Calculated properties

[r2SCAN+U] Sc3WO6 [R3, #146]: net magnetization = 0.00 μB per atom
[r2SCAN] Zr3MnRuAlO [F-43m, #216]: volumetric mass density = 7.09 g/cm3, energy relative to competing phases = 23 meV atom⁻¹, E_coh = 5.92 eV per atom, DOS at the Fermi level = 0.56 per eV per atom
[r2SCAN] AlMoO4 [Cmmm]: net magnetization = 0.00 μB per atom
[r2SCAN] Sc2Co4H [R3m, #160]: net magnetization = 0.55 μB per atom
[PBE0] AgF2 [P4_12_12, #92]: net magnetization = 0.00 μB per atom
[r2SCAN+rVV10 fit to orders] GdBrCl [R3m, #160]: magnon bandwidth from energy mapping = 75 meV, paramagnetic Curie temperature θ_p by total-energy mapping of magnetic orders = 734 K, magnetic ordering temperature T_ord in the mean-field approximation (energy-mapping method) = 734 K
[r2SCAN+D4] LiGa3GeBiSb [P3m1, #156]: net magnetization = 0.00 μB per atom
[r2SCAN+rVV10] Ni4Bi2S [P4/mmm, #123] (remark: the magnetic order is undecided): net magnetization = 0.00 μB per atom
[r2SCAN+rVV10] CoGeNS2 [P4/mmm, #123]: atomic volume = 20.7 Å^3/atom
[diffusion Monte Carlo on cohesion (with LDA's fixed nodes)] B6As [Cmcm]: E_coh (DMC) = 5.79 eV per atom
[r2SCAN] YIr2O6 [P-31m, #162]: highest magnetic moment on any atom = 0.63 μB, magnetization = 0.00 T, FM stabilisation energy against the most favourable competing order = -9 meV per magnetic atom
[r2SCAN+U] Fe11Ti4O20 [C2/c, #15]: bulk modulus = 166 GPa